Calculated properties

Q: What does DFT-HSE06 give for the (101) surface of BaPbCl4 (P4/mmm) (12.2 Å film)?
A: The theoretical minimum direct band gap is 4.577 eV.